DFT results

Task: estimate the vdW-DF-cx result for rhombohedral Na2HgMnCl6 [R3].
Answer: net magnetic moment 0.5 μB per atom

Q: What does PBEsol+DMFT give for rhombohedral MnRu2Ga [R-3m] ((10-10) plane strained biaxially by +1.5%)?
A: The calculated band gap is 0.0 eV.

Q: What does HSE06 give for RuPt6Ni [P4/mmm] (on the lattice of RuIr6Ni)?
A: The density of states within about 0.2 eV of the Fermi level is 0.502 states/eV per atom and the spin polarisation near the Fermi level is 11.64 %.

Task: estimate the r2SCAN+rVV10 result for trigonal AlAgMo2O8 [P-3m1].
Answer: mean electron effective mass 1.97 electron masses

Task: estimate the PET-MAD-S 1.6 (machine-learned potential) result for cubic ZnTiCl6 [Fm-3m].
Answer: shear modulus (Hill average) 19.87 GPa, Young's modulus (Hill average) 52.09 GPa, elastic constant C11 73.61 GPa, elastic constant C12 32.11 GPa, elastic constant C44 19.30 GPa and Poisson's ratio (Hill average) 0.311

Task: estimate the r2SCAN result for orthorhombic Cu3AsSeS3 [Amm2].
Answer: density of states within about 0.4 eV of the Fermi level 0.226 states/eV per atom and energy relative to the Cm order 1.515 meV/atom

Q: What does HSE06@PBE give for a two-dimensional crystal of As2Se3?
A: The calculated band gap is 1.1 eV.

Task: estimate the LDA result for MnRu2In3 [P4/mmm].
Answer: volume 16 Å³ per atom